First-principles data

Formula; Symmetry; Theory; Result
Ba₆IrAg₃; P2₁/c; r2SCAN meta-GGA; formation energy per atom -0.21 eV/atom
FrAgInF6; P-1; r2SCAN meta-GGA; V/N 18.7 A^3/atom
Pd6ZnSb2; P-62m; r2SCAN meta-GGA; "reflectance at 450 nm 51 %; reflectance at 550 nm 57 %; reflectance at 633 nm 56 %; reflectance at 650 nm 55 %"
SbNS2Cl6; Immm; r2SCAN+rVV10; "absolute value of eQV_zz/h at the nitrogen nucleus 0.101 MHz; position of the highest-frequency peak in the nitrogen NQR spectrum 0.086 MHz; principal component of the electric field gradient at the sulfur site 15.4 ×10²¹ V/m²; asymmetry parameter η of the S EFG tensor 0.03; absolute value of eQV_zz/h at the sulfur nucleus 25.9 MHz; position of the highest-frequency peak in the sulfur NQR spectrum 12.9 MHz"